- 4H-carborundum, arsenic interstitial defect (As_i), 4H polytype, neutral, 1 unpaired electron, 1e20 defects/cm³, averaged over directions: PBEsol (partly with r2SCAN force constants) + T-matrix and Boltzmann transport (remark: the same calculation in r2SCAN missed its lab check; leaves out scattering by the defect's spin or reorientation; from a small supercell, whose images affect the defect strongly; rough, as a distortion around the defect is nearly unstable) lattice thermal conductivity reduction at 300 K 70 %, increase in thermal resistivity at 300 K 5.5 m K/kW
- beta-trisilicon tetranitride, silicon-site iridium (IrSi), charge +1, no free-carrier scattering, 1e20 defects/cm³, averaged over directions: r2SCAN + T-matrix and Boltzmann transport (remark: this method missed its lab check on dopants that give free carriers; the defect's scattering is probably a little low; this method makes the pure crystal's conductivity far too high; a defect's relative effect may be much too large) lattice thermal conductivity reduction at 300 K 75 %
- alpha-aluminium oxide (R-3c, no. 167), carbon interstitial defect (C_i), charge -2, no free-carrier scattering, 1e20 defects/cm³, averaged over directions: HSE06 (partly with r2SCAN force constants) + T-matrix and Boltzmann transport (remark: the same calculation in r2SCAN missed its lab check on dopants that give free carriers; the defect's scattering is probably a little low) lattice thermal conductivity reduction at 300 K 30 %, increase in thermal resistivity at 300 K 11 m K/kW
- monoclinic zirconium oxide, O vacancy, fourfold O site, neutral, 1e20 defects/cm³, averaged over directions: HSE06 (partly with r2SCAN force constants) + T-matrix and Boltzmann transport (remark: the same calculation in r2SCAN missed its lab check; the host's anharmonic force constants fit less well than usual; a lower structure may have been missed; this charge state may not be the stable one) lattice thermal conductivity reduction at 300 K 4.1 %, increase in thermal resistivity at 300 K 4.1 m K/kW
- beta-gallia (C2/m, no. 12), iron interstitial defect (Fe_i), charge +3, 5 unpaired electrons, no free-carrier scattering, 1e20 defects/cm³, averaged over directions: HSE06 (partly with r2SCAN force constants) + T-matrix and Boltzmann transport (remark: the same calculation in r2SCAN missed its lab check on dopants that give free carriers; the defect's scattering is probably a little low; leaves out scattering by the defect's spin or reorientation; probably a little high, from the phonon mesh; rough, as a distortion around the defect is nearly unstable) lattice thermal conductivity reduction at 300 K 35 %, increase in thermal resistivity at 300 K 33 m K/kW
- diamond-cubic germanium (Fd-3m, no. 227), substitutional niobium atom (NbGe), charge +1, Nb relaxed off the site, like an interstitial beside a vacancy, no free-carrier scattering, 1e20 defects/cm³: HSE06 (partly with r2SCAN force constants) + T-matrix and Boltzmann transport (remark: the same calculation in r2SCAN missed its lab check on dopants that give free carriers; rough, as its electronic state depends on the k-points; the force constants are rough) lattice thermal conductivity reduction at 300 K 51 %, increase in thermal resistivity at 300 K 16 m K/kW
- zinc-blende AlAs (F-43m), B on As's site, neutral, 2 unpaired electrons, 1e20 defects/cm³: r2SCAN + T-matrix and Boltzmann transport (remark: this method missed its lab check; leaves out scattering by the defect's spin or reorientation; rough, as its electronic state depends on the k-points; sensitive to a small gap between the defect's levels) lattice thermal conductivity reduction at 300 K 80 %, increase in thermal resistivity at 300 K 39 m K/kW
- ZnTe (F-43m), As on Te's site, charge -1, no free-carrier scattering, 1e20 defects/cm³: r2SCAN + T-matrix and Boltzmann transport (remark: this method missed its lab check on dopants that give free carriers; the defect's scattering is probably a little low) lattice thermal conductivity reduction at 300 K 10 %, increase in thermal resistivity at 300 K 6.2 m K/kW
- bixbyite indium sesquioxide (Ia-3, no. 206), indium-site barium (BaIn), S6-symmetric In site, charge -1, no free-carrier scattering, 1e20 defects/cm³: r2SCAN + T-matrix and Boltzmann transport (remark: this method missed its lab check on dopants that give free carriers; the defect's scattering is probably a little low) lattice thermal conductivity reduction at 300 K 25 %, increase in thermal resistivity at 300 K 25 m K/kW
- IGZO (R3m, no. 160), indium-site rhenium (ReIn), ordered model, charge +1, 3 unpaired electrons, no free-carrier scattering, 1e20 defects/cm³, averaged over directions: PBEsol (partly with r2SCAN force constants) + T-matrix and Boltzmann transport (remark: the same calculation in r2SCAN missed its lab check on dopants that give free carriers; the defect's scattering is probably a little low; leaves out scattering by the defect's spin or reorientation; the real, disordered material conducts heat much less well; probably a little high, from the phonon mesh) lattice thermal conductivity reduction at 300 K 6.8 %, increase in thermal resistivity at 300 K 3.2 m K/kW
- zinc-blende Ge0.5Si0.5, germanium-site iridium (IrGe), ordered model, neutral, 1 unpaired electron, 1e20 defects/cm³: PBEsol (partly with r2SCAN force constants) + T-matrix and Boltzmann transport (remark: the same calculation in r2SCAN missed its lab check; leaves out scattering by the defect's spin or reorientation; from a small supercell, whose images affect the defect strongly; the real, disordered material conducts heat much less well) lattice thermal conductivity reduction at 300 K 71 %, increase in thermal resistivity at 300 K 23 m K/kW
- cubic indium monoarsenide (F-43m, no. 216), indium-site molybdenum (MoIn), charge +1, 2 unpaired electrons, no free-carrier scattering, 1e20 defects/cm³: PBEsol (partly with r2SCAN force constants) + T-matrix and Boltzmann transport (remark: the same calculation in r2SCAN missed its lab check on dopants that give free carriers; the defect's scattering is probably a little low; leaves out scattering by the defect's spin or reorientation; the host's gap nearly or wholly closes in this functional) lattice thermal conductivity reduction at 300 K 30 %, increase in thermal resistivity at 300 K 20 m K/kW